DFT results

| Crystal | Symmetry | System | Functional | Remark | Result |
|---|---|---|---|---|---|
| IrCo | Pm-3m | - | HSE | not the ground state | elastic constant C44 181.6 GPa; largest spin moment on one atom 2.430 μB; Poisson's ratio (Hill average) 0.300; longitudinal speed of sound in a polycrystal 5.140 km/s; transverse speed of sound in a polycrystal 2.745 km/s; elastic Debye temperature 385.3 K |
| LiNbIrTl | F-43m | - | GGA-PBEsol | - | elastic constant C44 84.20 GPa; Poisson's ratio (Hill average) 0.341; longitudinal speed of sound in a polycrystal 4.361 km/s; transverse speed of sound in a polycrystal 2.143 km/s; elastic Debye temperature 284.7 K |
| In5AlSb3As3 | P3m1 | - | r²SCAN | - | elastic constant C44 23.35 GPa; Poisson's ratio (Hill average) 0.284; Vickers hardness (empirical estimate) 3.912 GPa; longitudinal speed of sound in a polycrystal 4.013 km/s; transverse speed of sound in a polycrystal 2.203 km/s; elastic Debye temperature 233.1 K |
| intermetallic Ag8Fe | I4/mmm | - | SevenNet-l3i5 (machine-learned potential) | not the ground state | elastic constant C44 37.20 GPa; Poisson's ratio (Hill average) 0.382; longitudinal speed of sound in a polycrystal 3.807 km/s; transverse speed of sound in a polycrystal 1.663 km/s; elastic Debye temperature 215.2 K |
| CrP2 | P-6m2 | - | LDA | - | elastic constant C44 102.9 GPa; Poisson's ratio (Hill average) 0.271; longitudinal speed of sound in a polycrystal 7.640 km/s; transverse speed of sound in a polycrystal 4.281 km/s; elastic Debye temperature 592.5 K |
| PbSiTeO6 | P-6c2 | - | MACE-MPA-0 (machine-learned potential) | - | elastic constant C44 28.09 GPa; Poisson's ratio (Hill average) 0.300; longitudinal speed of sound in a polycrystal 5.175 km/s; transverse speed of sound in a polycrystal 2.764 km/s; elastic Debye temperature 385.0 K |
| intermetallic MgIrRhAl | F-43m | - | SOGGA | - | elastic constant C44 119.8 GPa; Poisson's ratio (Hill average) 0.259; longitudinal speed of sound in a polycrystal 5.703 km/s; transverse speed of sound in a polycrystal 3.253 km/s; elastic Debye temperature 450.0 K |
| B2 PdAl | - | on the lattice of PdGa | GGA-PBEsol | - | elastic constant C44 82.26 GPa; Poisson's ratio (Hill average) 0.351; longitudinal speed of sound in a polycrystal 5.404 km/s; transverse speed of sound in a polycrystal 2.586 km/s; elastic Debye temperature 356.2 K |
| V2Co3NiSi6 | R3m | - | MACE-MPA-0 (machine-learned potential) | - | elastic constant C44 52.51 GPa; Poisson's ratio (Hill average) 0.334; longitudinal speed of sound in a polycrystal 6.664 km/s; transverse speed of sound in a polycrystal 3.325 km/s; elastic Debye temperature 467.5 K |
| Sc4RhCu2Al | R-3m | - | PET-OMat-S (machine-learned potential) | - | elastic constant C44 37.57 GPa; Poisson's ratio (Hill average) 0.319; longitudinal speed of sound in a polycrystal 5.354 km/s; transverse speed of sound in a polycrystal 2.763 km/s; elastic Debye temperature 352.7 K |
| intermetallic Cd3PdGa3Sn2 | P-62m | - | PET-MAD-S 1.6 (machine-learned potential) | - | elastic constant C44 11.03 GPa; Poisson's ratio (Hill average) 0.467 |
| intermetallic Mo2Ru | P-3m1 | - | MACE-MPA-0 (machine-learned potential) | - | elastic constant C44 31.74 GPa; Poisson's ratio (Hill average) 0.433; longitudinal speed of sound in a polycrystal 5.551 km/s; transverse speed of sound in a polycrystal 1.907 km/s; elastic Debye temperature 260.9 K |
| Sc2NiGa | P4/mmm | - | r²SCAN | doubtful: differences from other cells or methods may come from unequal k-meshes, smearings or other settings | elastic constant C44 60.05 GPa |
| intermetallic CoRhAl6 | R3m | - | SevenNet-0 (machine-learned potential) | - | elastic constant C44 24.27 GPa; Poisson's ratio (Hill average) 0.363; longitudinal speed of sound in a polycrystal 5.429 km/s; transverse speed of sound in a polycrystal 2.521 km/s; elastic Debye temperature 341.1 K |
| intermetallic MgHfYAg | P4mm | - | PET-MAD-S 1.6 (machine-learned potential) | - | elastic constant C44 47.84 GPa; Poisson's ratio (Hill average) 0.273; longitudinal speed of sound in a polycrystal 3.645 km/s; transverse speed of sound in a polycrystal 2.039 km/s; elastic Debye temperature 237.8 K |
| Ca3Mg2Au2P4 (calcium magnesium gold phosphide) | P-3m1 | - | MACE-MPA-0+D3(BJ) (machine-learned potential) | - | elastic constant C44 41.70 GPa; Poisson's ratio (Hill average) 0.290; longitudinal speed of sound in a polycrystal 5.161 km/s; transverse speed of sound in a polycrystal 2.807 km/s; elastic Debye temperature 341.6 K |